Simulation summary

Calculations on a neutral vacancy on the copper sublattice in stannite Cu2ZnSnS4 (supercell size: 32 atoms, reference: pure elements) with DFT-LDA yield a defect formation energy of 0.86 eV.
Calculations on a neutral carbon interstitial defect in MoGeSi in No. 107 (supercell size: 27 atoms, reference: pure elements) with PET-OMAD-S (machine-learned potential) yield a defect formation energy of 3.80 eV.